DFT results

r2SCAN+rVV10 run on slab model of the orthorhombic Pca21 Hf0.5Zr0.5O2 (001) surface (free-standing, 3 cation layers), polar axis along c, alternating Hf and Zr planes, 1 OH⁻ adsorbed on the positive surface and 1 H⁺ on the negative surface per 26 Å² cell (remark: not checked against measurements) finished: mean cation Bader charge in cation layer 1 (counted from the polarization's positive face) = 2.63 e, mean cation Bader charge in cation layer 2 (counted from the polarization's positive face) = 2.67 e, mean cation Bader charge in cation layer 3 (counted from the polarization's positive face) = 2.63 e
r2SCAN+rVV10 run on a free-standing (101) film of 8 cation layers cut from polar orthorhombic (Pca21) ZrO2, polar axis c, with 3 × (O added as a peroxide) on each face per 37 Å² cell (remark: not checked against measurements) finished: mean cation Bader charge in cation layer 1 (counted from the polarization's positive face) = 2.64 e, mean cation Bader charge in cation layer 2 (counted from the polarization's positive face) = 2.65 e, mean cation Bader charge in cation layer 3 (counted from the polarization's positive face) = 2.67 e, mean cation Bader charge in cation layer 4 (counted from the polarization's positive face) = 2.68 e, mean cation Bader charge in cation layer 5 (counted from the polarization's positive face) = 2.68 e, mean cation Bader charge in cation layer 6 (counted from the polarization's positive face) = 2.70 e
r2SCAN+rVV10 run on freestanding HfO2 membrane with (001) faces and 6 cation layers, derived from the monoclinic P21/c polymorph, uncapped, biaxial strain: +1.5% (remark: not checked against measurements) finished: mean cation Bader charge in cation layer 1 (counted from the surface, mean of both faces) = 2.59 e, mean cation Bader charge in cation layer 2 (counted from the surface, mean of both faces) = 2.65 e, mean cation Bader charge in cation layer 3 (counted from the surface, mean of both faces) = 2.66 e